We ran SCAN on the (11-20) surface of BeSnAs2 (R3m) (8.0 Å film) and found that its electron affinity is 4.60 eV. Experiment gives TiO2 (phase not stated) an electron affinity of 4 eV. We ran DFT (PBE) on the (001) surface of TiO2 (Pnma) (18.1 Å film) and found that its electron affinity is 3.90 eV. When a 2D slab of GaS (P63mc, #186) (layer count 2) is calculated with PBE+D3(BJ), the electron affinity is 3.91 eV. We ran PBE+D3(BJ) on a 2D slab of InGaSSe (R3m, #160) (layer count 2) (remark: doubtful) and found that its electron affinity is 4.95 eV. When the (100) surface of In2Ga3P5 (Imm2) (4.0 Å film) is calculated with WC, the electron affinity is 3.65 eV. We ran DFT (LDA) on a (110)-oriented Na3Cl2Br surface (I4/mmm, #139) (8.6 Å slab) and found that its electron affinity is 2.30 eV. We ran DFT (PBEsol) on the (11-20) surface of delafossite CuInO2 (R-3m) (8.3 Å film) and found that its electron affinity is 4.33 eV. We ran hybrid DFT (HSE06) on a 2D slab of Ga3TeSe2 (remark: doubtful: the run may have ended in a false, metastable or unconverged electronic or spin state) and found that its electron affinity is 3.69 eV.